DFT results

DFT (PBEsol) predicts that Al3PAs2 (P3m1) has a volume of 22.0 Å³/atom.
optB88-vdW gives In3BN2SbP (Cm) (remark: doubtful: it includes the strain energy of another functional's geometry) an energy of formation of 0.10 eV/atom.
DFT (LDA) gives ordered Sn0.5Ge0.25Si0.25 (P3m1) a volume of 26.5 Å³/atom.
HISS gives AgBa2TlI6 (R3) (using the KBa2TlI6 cell parameters) a computed smallest direct gap of 4.497 eV.
DFT (PBEsol) predicts that zinc-blende Si0.5Ge0.5 (F-43m) (at p = 1.5 GPa) has a bulk modulus of 88 GPa.
DFT (r2SCAN) predicts that BaPtCu (P-6m2) (using the BaPtZn cell parameters) has a resistivity from phonons at 300 K (in the basal plane) of 9.864 μΩ cm, a resistivity from phonons at 300 K (along c) of 33.82 μΩ cm, an electron-phonon coupling constant λ of 0.166 and an electrons' mean free path at 300 K of 16.46 nm.
PET-MAD-S 1.6+D3(BJ) (machine-learned potential) gives ordered GaTe0.125Se0.875 (P3m1) (under uniaxial strain of +1.5% in the [11-20] direction, other dimensions fixed) a lowest optical phonon at the zone centre (negative if imaginary) of 11.85 cm⁻¹.
DFT (LDA) gives LiCu3 (Pm-3m) a volume of 10.9 Å³/atom.
DFT (PBEsol) gives GaAl7N4Sb4 (R3m) a computed band gap of 0.00 eV.
DFT (r2SCAN) gives CuHgInTe3 (Cm) a lattice constant a of 14.89 Å, a lattice constant b of 4.483 Å, a lattice constant c of 6.354 Å, a density of 6.595 g/cm³, a mean distance to the nearest neighbour of 2.658 Å and a β of the conventional cell of 115.3 °.
SevenNet-l3i5 (machine-learned potential) predicts that SrRh2B2N (I4/mmm) has a volume of 13.1 Å³/atom.
SCAN predicts that ZrRhBi (F-43m) (-2% biaxial strain in the (001) plane) has a computed band gap of 1.22 eV.